First-principles data

strontium sodium sulfide (SrNa₂S₂) [I4/mmm]
functional: PBEsol
remark: doubtful: the cell is unstable against strain in DFT
elastic constant C11: 85.54 GPa
elastic constant C12: 11.35 GPa
elastic constant C13: 17.78 GPa
elastic constant C33: 101.2 GPa
elastic constant C44: -10.26 GPa

niobium hafnium carbide (Nb₂Hf₂C₃) [R3m]
functional: MACE-MPA-0 (machine-learned potential)
elastic constant C11: 406.8 GPa
elastic constant C12: 137.8 GPa
elastic constant C13: 134.2 GPa
elastic constant C33: 352.1 GPa
elastic constant C44: -18.10 GPa

mercury lithium strontium phosphide (Hg₂Li₂SrP₂) [R3̄m]
functional: MACE-MPA-0 (machine-learned potential)
elastic constant C11: 71.58 GPa
elastic constant C12: 30.74 GPa
elastic constant C13: 35.86 GPa
elastic constant C33: 57.08 GPa
elastic constant C44: -26.75 GPa

Nb5Zn [P4/mmm]
functional: PBEsol
remark: doubtful: the cell is unstable against strain in DFT
elastic constant C11: 265.8 GPa
elastic constant C12: 153.0 GPa
elastic constant C13: 114.1 GPa
elastic constant C33: 259.9 GPa
elastic constant C44: 47.76 GPa

lead zinc sulfide (Pb₃ZnS₄) [R3̄m]
functional: PET-MAD-S 1.6 (machine-learned potential)
elastic constant C11: 63.90 GPa
elastic constant C12: 72.71 GPa
elastic constant C13: 50.71 GPa
elastic constant C33: 105.2 GPa
elastic constant C44: 27.39 GPa

Mn-Co-Pt compound Mn₄Co₃Pt [P4/mmm]
functional: PBEsol
elastic constant C11: 316.6 GPa
elastic constant C12: 155.9 GPa
elastic constant C13: 161.8 GPa
elastic constant C33: 310.5 GPa
elastic constant C44: 129.1 GPa
ν (Hill average): 0.288

B4P2NSb [P3m1]
functional: PET-OMAD-S (machine-learned potential)
elastic constant C11: 82.54 GPa
elastic constant C12: 278.4 GPa
elastic constant C13: 65.16 GPa
elastic constant C33: 400.3 GPa
elastic constant C44: 73.51 GPa

Nb-Cu-Co compound NbCuCo [P6₃/mmc]
functional: r²SCAN
remark: doubtful: the cell is unstable against strain in DFT
elastic constant C11: 209.5 GPa
elastic constant C12: 261.7 GPa
elastic constant C13: 154.4 GPa
elastic constant C33: 300.6 GPa
elastic constant C44: 42.38 GPa

La [Im-3m]
functional: PBEsol+D3(BJ)
remark: doubtful: the cell is unstable against strain in DFT
elastic constant C11: -20.61 GPa
elastic constant C12: 55.19 GPa
elastic constant C44: 1.45 GPa
experimental value: C44 = 10 GPa (bcc, bcc phase, stabilised by temperature)

Cd-Zn compound CdZn [Pm3̄m]
functional: PET-OMat-S (machine-learned potential)
remark: doubtful: the cell is unstable against strain in DFT
elastic constant C11: 22.15 GPa
elastic constant C12: 53.96 GPa
elastic constant C44: -11.27 GPa

Cu1 S2 Sb1 [R3m]
functional: MACE-MPA-0 (machine-learned potential)
elastic constant C11: -83.24 GPa
elastic constant C12: 202.7 GPa
elastic constant C13: 29.60 GPa
elastic constant C33: 46.14 GPa
elastic constant C44: 4.47 GPa

Br1 F6 K1 [R3̄m]
functional: r²SCAN
remark: doubtful: the cell is unstable against strain in DFT
elastic constant C11: 36.52 GPa
elastic constant C12: 14.62 GPa
elastic constant C13: 7.82 GPa
elastic constant C33: 39.71 GPa
elastic constant C44: -4.28 GPa

sodium scandium oxide (NaScO₂) [R3̄m]
functional: PBEsol
remark: doubtful: the cell is unstable against strain in DFT
elastic constant C11: 199.5 GPa
elastic constant C12: 55.27 GPa
elastic constant C13: 33.07 GPa
elastic constant C33: 288.9 GPa
elastic constant C44: -29.47 GPa

In2 O5 Pb3 Se1 [P4/mmm], cell parameters taken from Ba₃In₂O₅Se
functional: SevenNet-0 (machine-learned potential)
elastic constant C11: 88.20 GPa
elastic constant C12: 69.59 GPa
elastic constant C13: 31.99 GPa
elastic constant C33: 43.85 GPa
elastic constant C44: -61.64 GPa

Li-Pb compound Li₈Pb [I4/mmm]
functional: PET-OMat-S (machine-learned potential)
elastic constant C11: 42.31 GPa
elastic constant C12: -0.35 GPa
elastic constant C13: 9.31 GPa
elastic constant C33: 38.49 GPa
elastic constant C44: 10.70 GPa

Ag1 B1 Se2 [I4̄2d]
functional: PET-OMat-S (machine-learned potential)
remark: doubtful: the cell is unstable against strain in DFT
elastic constant C11: 109.7 GPa
elastic constant C12: 62.50 GPa
elastic constant C13: 59.34 GPa
elastic constant C33: 78.79 GPa
elastic constant C44: -183.3 GPa

Cd1 N2 Si1 [R3̄m]
functional: MACE-MPA-0 (machine-learned potential)
remark: doubtful: the cell is unstable against strain in DFT
elastic constant C11: 98.25 GPa
elastic constant C12: 51.56 GPa
elastic constant C13: 63.78 GPa
elastic constant C33: 238.6 GPa
elastic constant C44: -1.14 GPa

Pt-Ni-Cu-Ti compound PtNi₂CuTi₄ [P4mm], cell parameters taken from PtNi₂CuAl₄
functional: MACE-MPA-0 (machine-learned potential)
elastic constant C11: 217.0 GPa
elastic constant C12: 256.9 GPa
elastic constant C13: 258.2 GPa
elastic constant C33: 261.1 GPa
elastic constant C44: 89.81 GPa

PtNi2Al4 [R-3m]
functional: SevenNet-l3i5 (machine-learned potential)
elastic constant C11: 112.5 GPa
elastic constant C12: 131.4 GPa
elastic constant C13: 121.2 GPa
elastic constant C33: 195.4 GPa
elastic constant C44: 66.20 GPa

C1 Si1 [P4̄m2]
functional: GFN1-xTB (tight binding)
remark: doubtful: the cell is unstable against strain in DFT
elastic constant C11: 242.6 GPa
elastic constant C12: 96.38 GPa
elastic constant C13: 189.3 GPa
elastic constant C33: 399.4 GPa
elastic constant C44: -68.16 GPa

La2 Mg1 Se6 Si1 [R3̄]
functional: PBEsol
elastic constant C11: 95.68 GPa
elastic constant C13: 32.46 GPa
elastic constant C33: 70.06 GPa
elastic constant C44: 4.29 GPa
hole effective mass (harmonic mean over directions): 0.445 m_0

gold copper arsenide (Au₂CuAs) [P4/mmm]
functional: PET-MAD-S 1.6 (machine-learned potential)
elastic constant C11: 175.7 GPa
elastic constant C12: 86.21 GPa
elastic constant C13: 96.58 GPa
elastic constant C33: 127.2 GPa
elastic constant C44: -6.03 GPa

Hf-Al-Ir compound HfAlIr₂ [Fm3̄m]
functional: r²SCAN
remark: doubtful: the cell is unstable against strain in DFT
elastic constant C11: 84.83 GPa
elastic constant C12: 306.4 GPa
elastic constant C44: 90.49 GPa

Ag1 C2 N2 Rb1 [R3̄m]
functional: PET-MAD-S 1.6 (machine-learned potential)
elastic constant C11: 10.49 GPa
elastic constant C12: 5.99 GPa
elastic constant C13: 13.27 GPa
elastic constant C33: 60.63 GPa
elastic constant C44: -0.66 GPa

V-Pb compound VPb [P2₁3]
functional: r²SCAN
remark: doubtful: the cell is unstable against strain in DFT
elastic constant C11: 163.1 GPa
elastic constant C12: 86.93 GPa
elastic constant C44: -34.29 GPa

Ta [Fm-3m]
functional: PBEsol
remark: doubtful: the cell is unstable against strain in DFT
elastic constant C11: 107.4 GPa
elastic constant C12: 251.3 GPa
elastic constant C44: 51.90 GPa

ZrV2 [P6/mmm]
functional: PBEsol
remark: doubtful: the cell is unstable against strain in DFT
elastic constant C11: 142.0 GPa
elastic constant C12: 187.5 GPa
elastic constant C13: 116.3 GPa
elastic constant C33: 147.2 GPa
elastic constant C44: -18.06 GPa

Ti-Ta-Co compound Ti₅Ta₄Co [P4/mmm]
functional: PET-OMat-S (machine-learned potential)
elastic constant C11: 160.9 GPa
elastic constant C12: 167.1 GPa
elastic constant C13: 119.5 GPa
elastic constant C33: 137.1 GPa
elastic constant C44: 48.70 GPa

Mg-Ta-Ag compound MgTaAg₆ [P4/mmm]
functional: EAM (force field)
elastic constant C11: 78.39 GPa
elastic constant C12: 85.23 GPa
elastic constant C13: 75.30 GPa
elastic constant C33: 93.75 GPa
elastic constant C44: 39.70 GPa

Mn-Co compound Mn₆Co₇ [R3̄m]
functional: SevenNet-l3i5 (machine-learned potential)
elastic constant C11: 207.1 GPa
elastic constant C12: 192.0 GPa
elastic constant C13: 24.71 GPa
elastic constant C33: 348.1 GPa
elastic constant C44: 25.91 GPa

Pt-Pd-Ni compound Pt₂PdNi₃ [P3m1]
functional: SevenNet-l3i5 (machine-learned potential)
elastic constant C11: 228.5 GPa
elastic constant C12: 224.9 GPa
elastic constant C13: 107.6 GPa
elastic constant C33: 235.0 GPa
elastic constant C44: -300.0 GPa

Sc-Pt-Al-Pb compound Sc₂PtAl₄Pb₂ [I4/mmm]
functional: SevenNet-0 (machine-learned potential)
elastic constant C11: 116.7 GPa
elastic constant C12: 53.08 GPa
elastic constant C13: 56.32 GPa
elastic constant C33: 138.2 GPa
elastic constant C44: -4.45 GPa